DFT results

Within r2SCAN, BaHf4N6 (No. 65) is found to have a net moment of 0.00 μB per atom.
Within r2SCAN, Ni29Al5P5 (P4mm) (remark: the magnetic order is undecided) is found to have a net moment of 0.10 μB per atom.
Ag2HgSiSe4 (No. 31) was studied in r2SCAN+rVV10, where its net moment equals 0.00 μB per atom.
Hf4Nb8TlSi12Sb8Te4 (No. 65) was studied in r2SCAN+rVV10, where its net moment equals 0.00 μB per atom.
Mg3IrO6 (R-3) was studied in r2SCAN, where its net moment equals 0.00 μB per atom.
Pb2Gd2O7 (No. 227) was studied in r2SCAN, where its net moment equals 0.00 μB per atom.
MnNi3N (No. 221) was studied in r2SCAN, where its net moment equals 1.08 μB per atom.
Within r2SCAN, smithsonite (ZnCO3) is found to have a net moment of 0.00 μB per atom.